{"formula": "Sc5RhIr4", "sg": "P4/mmm", "xc": "DFT-r2SCAN", "states at Fermi level with spin-orbit coupling [per eV per atom]": 0.19, "cohesive energy with spin-orbit coupling [eV/atom]": 6.18}